the reaction RuO4* → RuO3* + O* on Ru(10-15) precovered with 8.9 O per nm², 1.35 nm² cell / harmonic transition-state theory on r2SCAN+rVV10//rev-vdW-DF2 (remark: the same calculation in rev-vdW-DF2 missed its lab check on clean surfaces' barriers; the layer rearranges into a higher form than its reference, and a lower one may exist; the barrier may be too high, as the path starts above the reactants' lowest state; the search may have missed a lower arrangement of the layer; the saddle is mainly another motion than the bond's breaking; may be too fast, as any rise to the separated fragments isn't counted) / log10 of the forward rate constant in s⁻¹ (200 °C): 5.2 / log10 of the forward rate constant in s⁻¹ (300 °C): 6.6 / log10 of the forward rate constant in s⁻¹ (400 °C): 7.6
the gas-phase reaction In(NEtMe) → InH + MeN=CHMe / ωB97M-V//PBE0-D3(BJ) (remark: not checked against measurements; the saddle lies below the separated products) / activation enthalpy at 298 K (one step): 119.2 kJ/mol / Gibbs energy of activation at 298 K and 1 bar (one step): 117 kJ/mol / Gibbs energy of activation at 500 K and 1 bar (one step): 116 kJ/mol / Gibbs energy of activation at 700 K and 1 bar (one step): 115 kJ/mol
(111)-oriented CoSi₂ with a bare surface ending in the atomic planes Si, Co, Si, N atom (bonded to 2 C and Zr) of intact adsorbed Zr(NEtMe)4, coverage 0.91 per nm² / r2SCAN ΔSCF on r2SCAN+rVV10 geometries (remark: not checked against measurements; the hole is probably overscreened in this small cell) / core-level N 1s binding-energy shift (relative to N bonded to 2 C and Zr in gaseous Zr(NEtMe)4, after adding the adsorbate-free surface's work function): 0.58 eV / final-state (screening) part of the N 1s shift (relative to N bonded to 2 C and Zr in gaseous Zr(NEtMe)4, after adding the adsorbate-free surface's work function): -1.57 eV
2-atom Ru nucleus on a substrate-free MoS₂ monolayer with one S vacancy for every 16 top S sites, unreacted with the surface / HSE06+D3(BJ)//r2SCAN+rVV10 (remark: the same calculation in r2SCAN+rVV10 missed its lab check; only one of the forms has an atom in the vacancy; the program warned about an electronic state; the heaped form may be barely stable, or a saddle) / energy of the heaped or upright form less the flat-lying form: 3.23 eV
aluminium nitride (AlN), Si at the Al position, with the pure elements as reservoirs / r2SCAN with HSE06 band edges (remark: not checked against measurements) / formation energy with Fermi level in mid gap: 0.71 eV / most stable charge with Fermi level in mid gap: 1 e
metal-ferroelectric-metal stack of (001)-oriented P4mm PbTiO₃ and Pt(001) electrodes at zero bias, 9 cation planes thick, ending in PbO, fcc Pt strained to fit the film, abrupt single-domain model / LDA on r2SCAN+rVV10 geometries (remark: not checked against measurements; the film is so thin that its interfaces distort its middle) / out-of-plane electric field in the film (negative if it opposes the polarization): -1.6 MV/cm
gas-phase reaction ZrCl2(OiPr)2 → ZrCl2(OiPr) + OiPr / PBE0-D3(BJ) / Zr-O distance to the leaving ligand in the reactant: 1.884 Å / total Wiberg-Mayer bond order to the leaving ligand: 1.10 / relaxed force constant of the bond that breaks: 417 N/m / Bader charge on the leaving ligand in the reactant: -0.58 e / electronic dissociation energy to unrelaxed fragments: 516 kJ/mol
a-InGaZnO (In:Ga:Zn = 1:3:2), Ga atom (bonded to 4 O; 3.26 Å from the defect) at an O vacancy (charge 0; the missing O was bonded to 3 Ga; nearest metals Ga at 1.4 Å, Ga at 1.6 Å, Ga at 3.3 Å, Zn at 3.3 Å and Zn at 3.3 Å) / HSE06 on r2SCAN geometries (remark: such values missed their lab check; a learned potential made the glass) / quadrupole coupling C_Q of ⁷¹Ga: -10.3 MHz
N-vacancy defect near the interface between Si₄O₅N₂ and Si(001), 1.9 Å into the amorphous Si4O5N2 from interface 2, at a site bonded to 3 Si / HSE (remark: one site in one model; one charge is only metastable; a lower state of another sort isn't counted; this method missed its lab check) / vertical level above valence band of Si (charge -1 to 0): 1.02 eV / relaxation energy after the vertical transition (charge -1 to 0): 0.42 eV / mass-weighted displacement ΔQ between the charge states (0/-1): 2.1 amu^½ Å
Si adatom layer on Si/Ti-terminated Ti₅Si₃(0001), 1.44 nm² cell / rev-vdW-DF2 (remark: the program warned about an electronic state) / work function (0.7 per nm²): 4.71 eV / mean Bader charge per adsorbate (0.7 per nm²): -0.76 e / work function (2.1 per nm²): 5.00 eV / mean Bader charge per adsorbate (2.1 per nm²): -0.72 e / work function (4.2 per nm²): 5.05 eV / work function (6.3 per nm²): 4.92 eV
RhP3 [Im-3] / optB88-vdW//rev-vdW-DF2 (remark: not checked against measurements) / harmonic enthalpy of formation at 298 K (from solid Rh and black phosphorus): -0.573 eV/atom
cubic tungsten mononitride (WN) [Pm3̄m], interstitial Ti / RPBE on r2SCAN geometries (remark: not checked against measurements) / solution energy (against bulk Ti): -2.22 eV
C_Si near the interface of SiO₂ with the polar (0001) and (000-1) faces of 4H-SiC, 3.2 Å into the 4H-SiC from interface 1, the Si face, (0001), of 4H-SiC against SiO2, at a site bonded to 4 C / HSE (remark: one site in one model; one charge is only metastable; this method missed its lab check; includes rebonding) / vertical level above valence band of 4H-SiC (charge -1 to 0): 2.25 eV / relaxation energy after the vertical transition (charge -1 to 0): 1.14 eV / mass-weighted displacement ΔQ between the charge states (0/-1): 4.9 amu^½ Å
Mo(CH₂CHCHCH₂)₂* dissociation into Mo(CH₂CHCHCH₂)* and CH₂CHCHCH₂* on Mo(110) / RPBE//rev-vdW-DF2 (remark: the barrier may be too low, as DFT didn't follow the whole path; the barrier may be far too high, as the path may not begin at the reactant's lowest pose) / activation barrier from the adsorbed reactant: 0.92 eV
Al at the Σ5 (310)[001] symmetric tilt grain boundary in fcc Rh, 1.09 solute atoms per nm² / RPBE (remark: the same calculation in r2SCAN missed its lab check) / segregation energy from its most stable site in bulk Rh (negative if bound) (most stable site): -0.16 eV
the gas-phase dissociation TiHCl → TiH + Cl / ωB97M-V//ωB97X-D3(BJ) (remark: not checked against measurements) / bond dissociation energy at 0 K: 4.91 eV
GaN [P63mc], ordered alloy with In on 1 of 6 Ga sites, wurtzite structure, neutral Ga5InN6 cell of symmetry P31m, in tension along [0001], other stresses relaxed / RPBE (remark: not checked against measurements; earlier instabilities weren't tested) / ideal tensile strength (first peak of the true stress): 23.4 GPa / engineering tensile strain at the peak stress: 11.6 % / change in the ideal tensile strength from the pure host's: -10.6 %
monoclinic (P21/c) ZrO2, clamped to the polar phase's (101) plane at +1% biaxial strain, in its own lowest orientation / GGA-PBEsol (remark: not checked against measurements) / mean static permittivity (at fixed strain): 24.0 / static permittivity normal to the film (at fixed strain, with its long axis in the film's plane and its twofold axis at about 45° to the film's normal): 24.6 / mean optical permittivity: 5.50 / lowest principal static permittivity (at fixed strain): 19.9 / middle principal static permittivity (at fixed strain): 24.5 / highest principal static permittivity (at fixed strain): 27.4
clean silicon (001) surface with a 2×1 reconstruction, reaction H2O(g) → OH* + H* (dissociative adsorption; OH goes to the Si atom and H to the Ge atom) at neighbouring atoms of two dimers in one row (bare Si and bare Ge), 2.36 nm² cell / rev-vdW-DF2//r2SCAN+rVV10 (remark: r2SCAN+rVV10 missed its lab check on barriers; the adsorbed state is at another site; the path was followed in a higher electronic state) / activation barrier (from the adsorbed state): 0.49 eV
OsO2 [Pa-3], r2SCAN structure / PBEsol + Boltzmann transport with a constant mean free path (remark: not checked against measurements) / transverse orbital magnetoresistance Δρ/ρ (averaged over three axes, with field times mean free path at 100 T nm): 1.5 % / transverse orbital magnetoresistance Δρ/ρ (averaged over three axes, with field times mean free path at 1000 T nm): 50 % / longitudinal orbital magnetoresistance Δρ/ρ (averaged over three axes, with field times mean free path at 100 T nm): 1.2 % / longitudinal orbital magnetoresistance Δρ/ρ (averaged over three axes, with field times mean free path at 1000 T nm): 34 %
electron attachment to an isolated Si₂H₅(NiPr₂) molecule with dissociation into neutral SiH₂(NiPr₂) and the SiH₃⁻ anion, parent molecule: (diisopropylamino)disilane / r2SCAN-D4//ωB97X-D3(BJ) (remark: not checked against measurements) / thermochemical threshold energy at 0 K: 1.61 eV
t-ZrO₂:Mg (P42/nmc) with 3.12% Mg on the cation sublattice and 1.56% charge-compensating V_O on the O sublattice, clamped to the polar phase's (111) plane at 0% biaxial strain, in its own lowest orientation, one quasi-random Zr31MgO63 cell / GGA-PBEsol (remark: not checked against measurements) / shortest edge of the pseudocubic cell: 5.071 Å / middle edge of the pseudocubic cell: 5.072 Å / longest edge of the pseudocubic cell: 5.174 Å
bixbyite (Ia-3) Y₂O₃ with a hydroxylated (111) face carrying bridging OH at an areal density of 3.1 nm⁻², Mo atom (in ClMoO2; bonded to 2 O and Cl, and to O of the surface) of the adsorbed product of the step O-H* + MoO2Cl2 → O-MoO2Cl* + HCl, coverage 0.52 per nm² / r2SCAN+rVV10 (remark: the product may have lower forms) / shortest bond length Mo-O: 1.72 Å / longest bond length Mo-O: 1.73 Å / bond length Mo-Cl: 2.27 Å / bond length Mo-O (to the surface): 1.74 Å / height above the adsorbate-free surface's top heavy atom: 1.6 Å
Nb7P4 [C2/m], r2SCAN structure, axes b < c < a / LAK + Boltzmann transport with a constant mean free path (remark: not checked against measurements) / transverse orbital magnetoresistance Δρ/ρ (averaged over three axes, with field times mean free path at 100 T nm): 5.8 % / transverse orbital magnetoresistance Δρ/ρ (averaged over three axes, with field times mean free path at 1000 T nm): 100 % / longitudinal orbital magnetoresistance Δρ/ρ (averaged over three axes, with field times mean free path at 100 T nm): 3.5 % / longitudinal orbital magnetoresistance Δρ/ρ (averaged over three axes, with field times mean free path at 1000 T nm): 47 %
gas-phase dissociation Nb(NtBu)Br → Nb(NtBu) + Br / PBE0-D3(BJ)//ωB97X-D3(BJ) (remark: not checked against measurements) / bond dissociation energy at 0 K: 4.04 eV
gaseous SnMe3(OH), name: hydroxotrimethyltin / r2SCAN-D4//ωB97X-D3(BJ) (remark: not checked against measurements; the ion is at best metastable) / adiabatic electron affinity: -0.22 eV / anion vertical detachment energy: 1.07 eV
amorphous SiO₂ surface at a coverage of 4.1 OH per nm², surface O atom (bonded to Si, and to B of the adsorbate; accepting an H bond from O; 0.7 Å below the adsorbate-free surface's top heavy atom) beside reacted BH3 (split into BH2 (on O) and H (on Si)), coverage 0.69 per nm² / HSE06 ΔSCF on r2SCAN+rVV10 geometries (remark: its lab check passed, but had no case like this; one small patch, and a learned potential made the glass; the surface is metastable, as it has a lower form; other products may be lower) / core-level O 1s binding energy (from the vacuum level of the adsorbate-free surface, calibrated to one measured line): 538.88 eV / core-level O 1s binding-energy shift (relative to the substrate's own line): 0.71 eV
a-Al₂O₃ with a surface OH coverage of 7.2 per nm², bis(ethylcyclopentadienyl)ruthenium adsorbed on a full inhibitor layer of aniline (bound by aniline + OH* → C6H6N* + H2O; 4.5 per nm²), less one molecule per cell,, 1.11 nm² cell / transition-state theory on ωB97M-V//r2SCAN+rVV10 (remark: not checked against measurements; crowded by its periodic images; one patch of a glass that a learned potential made; the slab has a lower form; with estimated vibrations) / Arrhenius activation energy of molecular desorption (250 °C): 0.73 eV / log10 of the rate constant of molecular desorption in s⁻¹ (150 °C): 9.6 / log10 of the rate constant of molecular desorption in s⁻¹ (250 °C): 11.2 / log10 of the rate constant of molecular desorption in s⁻¹ (350 °C): 12.4
gas-phase conversion of Ga(CH₃)₃ to Ga(SiH₃)(CH₃)₂ via silylation by SiH₄ with release of CH₄ / ωB97X-D3(BJ) / activation entropy at 298 K and 1 bar (from separated reactants, singlet path): -133.8 J/(mol K) / zero-point contribution to the activation enthalpy (from separated reactants, singlet path): 2.8 kJ/mol
inward diffusion of N at the Ir(111) surface, the most weakly bound atom of an adsorbed layer of 10.3 N atoms/nm² (6 per cell), with the others left on the surface, from its most stable site on the surface to that up to 2.15 Å deep / rev-vdW-DF2 (remark: not checked against measurements; metastable, as a structure with two adatoms bonded lies lower) / overall barrier (without zero-point energy): 2.69 eV / zero-point correction to the barrier: 0 eV / rate prefactor (300 °C): 6.1e+12 s⁻¹
gaseous MoSF, name: fluorosulfidomolybdenum / r2SCAN-D4//ωB97X-D3(BJ) (remark: not checked against measurements) / vertical ionization energy: 8.78 eV / adiabatic ionization energy: 8.45 eV / vertical electron affinity: 1.19 eV
β-trisilicon tetranitride [P6₃/m], interstitial C, net spin 0 μB at charge +4 and 1 μB at charge +3 / HISS (remark: an unsure charge correction; such values missed their lab check) / vertical emission energy if radiative (electron capture at charge +4): 4.83 eV / vertical photoionization energy (hole release from charge +4): 1.80 eV